Simulation summary

[DFT-LDA] rock-salt InTe(110), 8.7 Å thick (remark: doubtful: it includes the strain energy of another functional's geometry): surface energy σ = 0.5 J/m^2
[DFT (r2SCAN)] SnPb2Se3(100) (space group No. 139), 8.6 Å thick: surface energy σ = 0.2 J/m^2
[DFT (PBE)] MgZnSSe (space group P3m1), (11-20) surface, 10.1 Å film: surface energy σ = 0.3 J/m^2
[MEAM (force field)] Ni4Pd(10-11) (space group No. 166), 8.9 Å thick: surface energy σ = 1.7 J/m^2
[rVV10] ZnWO4 (space group P2/c), (001) surface, 10.0 Å film (remark: doubtful: it includes the strain energy of another functional's geometry): surface energy σ = 1.2 J/m^2
[DFT (PBEsol)] ThCr2Si2-type Ni2BaAs2(100), 6.2 Å thick (remark: doubtful: it includes the strain energy of another functional's geometry): surface energy σ = 1.1 J/m^2
[AM05] In2TeSe (space group P4/mmm), (110) surface, 6.1 Å film (remark: doubtful: it includes the strain energy of another functional's geometry): surface energy σ = 0.2 J/m^2
[revTPSS] alpha-cristobalite SiO2(100), 7.6 Å thick (remark: doubtful: it includes the strain energy of another functional's geometry): surface energy σ = 0.5 J/m^2; vs measured: SiO2 (amorphous): mean surface energy = 0.259 J/m² (296 K, surface enthalpy, dried precipitated silica gel, heat of solution calorimetry)
[DFT-LDA] TiO(11-20) (space group No. 187), 4.2 Å thick (remark: doubtful: it includes the strain energy of another functional's geometry): surface energy σ = 2.8 J/m^2
[PET-OMat-S (machine-learned potential)] NiTeSe(11-20) (space group No. 156), 3.7 Å thick: surface energy σ = 0.4 J/m^2
[DFT (PBEsol)] RbKCl2 (space group P4/mmm), (110) surface, 12.5 Å film (remark: doubtful: it includes the strain energy of another functional's geometry): surface energy σ = 0.1 J/m^2
[DFT (r2SCAN)] NbMo2 (space group Fmmm), (010) surface, 4.5 Å film (remark: doubtful: it includes the strain energy of another functional's geometry): surface energy σ = 2.7 J/m^2
[DFT-LDA] α-VNaO3(001), 11.2 Å thick (remark: doubtful: it includes the strain energy of another functional's geometry): surface energy σ = 0.6 J/m^2
[DFT (PBE)] AgLi3Cl3Br(100) (space group No. 107), 10.3 Å thick: surface energy σ = 0.1 J/m^2
[DFT (PBEsol)] Cs2SeBr6(111) (space group No. 225), 18.5 Å thick: surface energy σ = 0.1 J/m^2
[DFT (r2SCAN)] SnZnN2(100) (space group No. 29), 11.8 Å thick (remark: doubtful: it includes the strain energy of another functional's geometry): surface energy σ = 1.3 J/m^2